{"compound": "ST12 germanium", "method": "PW91", "remark": "doubtful: it includes the strain energy of another functional's geometry", "ΔE relative to the 2H diamond structure [meV per atom]": 122.0}